Computed values

Q: What does PBEsol on r2SCAN+rVV10 geometries give for a vacuum-separated ZrO2 (111) slab containing 6 cation layers and constructed from the monoclinic structure (space group P21/c) (lanthanum doping in the outermost cation plane, 2 La in place of Zr plus 1 O vacancy per 49 Å², bare surfaces) (remark: the same calculation in r2SCAN+rVV10 missed its lab check)?
A: The relative energy of La at this site vs. the film center (negative if more stable here) is -1.427 eV per La.

Task: estimate the one-shot HSE06 on r2SCAN+rVV10 orbitals and geometries result for a substrate-free HfO2 film with a thickness of 6 cation layers, cut parallel to the (111) plane of the polar Pca21 crystal (P along c, +P face capped with 1 OH⁻ and −P face with 1 H⁺, 2 La substituting Hf plus 1 O vacancy per 45 Å² cell, dopants in the top cation layer of the +P face) (remark: the same calculation in r2SCAN+rVV10 missed its lab check).
Answer: relative energy of La at this site vs. the film center (negative if more stable here) -1.480 eV per La